DFT results

Y2PtCd intermetallic (space group Fm-3m) | DFT-PBEsol (remark: without LO-TO splitting) | highest-frequency Γ mode without LO–TO splitting: 163 cm-1